1. Ti_Al at the Σ5 (310)[001] STGB of CsCl-type RuAl, most stable solute configuration, Γ = 1/0.84 atoms/nm²: DFT (r2SCAN) shortest Ti-Ru distance from the solute 2.56 Å, shortest Ti-Al distance from the solute 2.82 Å, Bader charge of the Ti solute 1.49 e, Voronoi volume of the Ti solute 13.6 Å³